## HNSr (I4mm)
DFT (LDA) results
energy of formation: -0.91 eV/atom

## Co₂Mg₆Ni₃Rh (Immm)
hybrid DFT (HSE06) results
energy of formation: -0.03 eV/atom